{"formula": "a single Cu adatom at a B step (with a triangular microfacet), with Mg in every second site of its edge, of Cu(111)", "xc": "transition-state theory on PBEsol with r²SCAN+rVV10's prefactor", "remark": "the same calculation in r2SCAN+rVV10 missed its lab check on barriers; the adatom is metastable, as it's lower once it enters or rearranges the surface; the added element's arrangement is assumed", "Γ_hop per path for step descent at 25 °C [s⁻¹]": 14, "Γ_hop per path for step descent at 100 °C [s⁻¹]": 3100, "Γ_hop per path for step descent at 250 °C [s⁻¹]": 1.5e+06, "Γ_hop per path for step descent at 400 °C [s⁻¹]": 4.6e+07}
{"formula": "Mo/Mo(110), single adatom at a close-packed step with alternating Mo and In edge atoms", "xc": "transition-state theory on RPBE with r²SCAN+rVV10's prefactor", "remark": "the same calculation in r2SCAN+rVV10 missed its lab check on barriers; the adatom is metastable, as it's lower once it enters or rearranges the surface; the added element's arrangement is assumed", "Γ_hop per path for step descent at 25 °C [s⁻¹]": 1.6e-21, "Γ_hop per path for step descent at 100 °C [s⁻¹]": 1e-14, "Γ_hop per path for step descent at 250 °C [s⁻¹]": 5.5e-07, "Γ_hop per path for step descent at 400 °C [s⁻¹]": 0.011}
{"formula": "isolated iridium adatom at an A step on Ir(111)", "xc": "transition-state theory on RPBE with r²SCAN+rVV10's prefactor", "remark": "the same calculation in r2SCAN+rVV10 missed its lab check on barriers", "Γ_hop per path for step descent at 25 °C [s⁻¹]": 170000, "Γ_hop per path for step descent at 100 °C [s⁻¹]": 4.5e+06, "Γ_hop per path for step descent at 250 °C [s⁻¹]": 1.9e+08, "Γ_hop per path for step descent at 400 °C [s⁻¹]": 1.5e+09}
{"formula": "single ruthenium adatom at an A-type step, with its square microfacet, on Rh(111)", "xc": "transition-state theory on PBEsol", "remark": "the same calculation in r2SCAN+rVV10 missed its lab check on barriers; functionals disagree on its spin", "Γ_hop per path for step descent at 25 °C [s⁻¹]": 0.015, "Γ_hop per path for step descent at 100 °C [s⁻¹]": 12, "Γ_hop per path for step descent at 250 °C [s⁻¹]": 23000, "Γ_hop per path for step descent at 400 °C [s⁻¹]": 1.6e+06}